Calculated properties

According to GGA-PBEsol, orthorhombic W₃VSi₄ [Pmmm] has a computed VBM–CBM gap of 0.00 eV.
At the r2SCAN meta-GGA level, monoclinic LiAl₂S₃I [Cm] shows a computed VBM–CBM gap of 2.65 eV.
According to HSE06 hybrid DFT, RbPbI3 [I4/mcm] (on the lattice of CsPbI3) has a computed VBM–CBM gap of 2.17 eV.
According to M11, tetragonal CSi₇ [I4̄2m] has a computed VBM–CBM gap of 5.35 eV.
At the HSE06 hybrid DFT level, γ-TeO2 [P212121] (+3% shear strain between [010] and [001]) shows a computed VBM–CBM gap of 4.24 eV. In experiments on unstrained TeO2 (amorphous), the optical gap is 3.79 eV (UV optical absorption).
At the HSE06 hybrid DFT level, tetragonal RaAuSF [P4/nmm] shows a computed VBM–CBM gap of 1.26 eV.
At the HSE06 hybrid DFT level, rhombohedral In₃Ga₂N₄As [R3m] (+2.25% uniaxial deformation along [0001], cell otherwise fixed) shows a computed VBM–CBM gap of 0.00 eV.
According to r2SCAN meta-GGA, SrCaPt2Ga2 [P-3m1] has a computed VBM–CBM gap of 0.00 eV.